First-principles data

Within DFT (r2SCAN), the (221) surface of Nb3As (Pm-3n) is found to have a surface energy per unit area of 2.03 J/m^2.